Within r2SCAN+rVV10 with HSE06 band edges, R-3m TlSbTe2 (01-12) on a Pnma MoO3 (100) substrate is found to have an E_v(TlSbTe2) - E_v(MoO3) of 3.20 eV.
Within r2SCAN+rVV10 with HSE06 band edges, I-42d ZnSnSb2(110) on Fm-3m Cs2TeCl6(110) is found to have an E_v(ZnSnSb2) - E_v(Cs2TeCl6) of 2.64 eV and an E_c(ZnSnSb2) - E_c(Cs2TeCl6) of -0.19 eV.
I-42d CuGaTe2 (103) on an I-42d AgInSe2 (103) substrate, coincidence cell 2 was studied in HSE06 (remark: not checked against measurements), where its E_v(CuGaTe2) - E_v(AgInSe2) equals 0.79 eV and its E_c(CuGaTe2) - E_c(AgInSe2) equals 1.11 eV.
Within r2SCAN+rVV10, P-4m2 AlInAs2 (100) [zincblende (110)] on a P-4m2 AlGaAs2 (100) [zincblende (110)] substrate (remark: not checked against measurements) is found to have an E_v(AlInAs2) - E_v(AlGaAs2) of 0.14 eV and an E_c(AlInAs2) - E_c(AlGaAs2) of -0.10 eV.
P3121 Te(10-10) on P42/nmc HfO2(001) was studied in r2SCAN+rVV10 with HSE06 band edges, where its E_v(Te) - E_v(HfO2) equals 3.96 eV and its E_c(Te) - E_c(HfO2) equals -1.93 eV.
Within r2SCAN+rVV10 with HSE06 band edges, I4/mmm Bi2O2Se (112) on a P6_3/mmc InGaO3 (0001) substrate is found to have an E_v(Bi2O2Se) - E_v(InGaO3) of 1.95 eV.
Pnma Mg2SiO4(100) on Fd-3m MgAl2O4(111) was studied in r2SCAN+rVV10 with HSE06 band edges, where its E_v(Mg2SiO4) - E_v(MgAl2O4) equals -1.27 eV and its E_c(Mg2SiO4) - E_c(MgAl2O4) equals -1.76 eV.
Within r2SCAN+rVV10 with HSE06 band edges, Fm-3m CaF2 (111) on a P6_3/mmc WS2 (0001) substrate is found to have an E_v(CaF2) - E_v(WS2) of -4.46 eV and an E_c(CaF2) - E_c(WS2) of 3.53 eV.